Computed values

Formula, Case, Method, Remark, "Energy of the same dissociation (from the separated reactants to its lowest product found, which may be bonded otherwise than in the equation) [eV]"
"hydroxylated anatase TiO2 (001) surface, 4.7 terminal OH nm⁻²", "etch step HF(g) → F (on 1 Ti) + H (on 1 O) (HF splitting its H-F bond, starting over Ti and O), 1.28 nm² surface cell", RPBE//r²SCAN+rVV10, not checked against measurements; other bonds change too, -0.11